With r2SCAN meta-GGA, we obtain for NdAsS (space group Pnma) an E_f of -1.81 eV/atom.
With r²SCAN+rVV10, we obtain for Rb2MnSc2Se6 (space group C2/m) a CBM effective mass of 2.00 m_0.